At the transition-state theory on rev-vdW-DF2//r2SCAN+rVV10 level, the reaction O-H* + SiH3(nBu) → O-SiH2(nBu)* + H2 (SiH3(nBu) = butylsilane) on amorphous HfO2 with 6.7 OH per nm² (1.19 nm² cell, gas at 10 Pa) (remark: this method missed its lab check on sticking probabilities; a lower path may exist; one patch of a glass that a learned potential made) shows a Arrhenius activation energy of the reaction from the adsorbed state (250 °C) of 1.11 eV, a log10 of the rate constant of the reaction from the adsorbed state in s⁻¹ (250 °C) of 0.2, a log10 of the reverse rate constant in s⁻¹ (250 °C) of -6.9 and a log10 of the reaction probability per collision (250 °C) of -11.3.